Calculated properties

cubic AuMgPdZr (F-43m) was studied in PET-OMat-S (machine-learned potential), where its longitudinal wave velocity of the polycrystalline aggregate equals 3.974 km/s, its transverse sound velocity v_t of the polycrystalline aggregate equals 1.633 km/s and its Debye temperature from elastic wave velocities equals 208.5 K.
Within PBEsol, Ti3Nb2Zn (Cmmm) is found to have a longitudinal wave velocity of the polycrystalline aggregate of 5.221 km/s, a transverse sound velocity v_t of the polycrystalline aggregate of 2.378 km/s and a Debye temperature from elastic wave velocities of 315.6 K.